DFT results

Formula & Symmetry & System & Functional & Result \\
\hline
GaN & - & C-Mn pair (C(N)–Mn(Ga)) & hybrid DFT (HSE06) & binding energy (positive if they attract) (Fermi level at mid-gap) 0.53 eV; binding energy (positive if they attract) (Fermi level at the conduction band's bottom) -0.96 eV; binding energy (positive if they attract) (between neutral defects) 1.34 eV \\
(001)-oriented Ba4B2ON4 surface & No. 64 & Ba termination above 2 N, from the bulk band edges & hybrid DFT (HSE06) & ionization potential 3.96 eV \\